We ran HISS on H interstitial in amorphous In-Si-Zn-O (In:Si:Zn = 3:1:2) (remark: a learned potential made the glass; not checked against measurements) and found that its sample-to-sample standard deviation of the transition level ε(+1/-1) between the lowest-energy sites of the respective charge states, with only the hydride counted at q = -1 is 0.16 eV.
When interstitial H in amorphous In-Hf oxide (In:Hf = 5:1) is calculated with DFT (r2SCAN) (remark: a learned potential made the glass; not checked against measurements; the RPA puts such levels lower in energy; some of its traps are shallow in r2SCAN, and may ionise in a larger cell), the spread (σ) between samples of the ε(+1/-1) level, each charge at its own most stable site is 0.25 eV.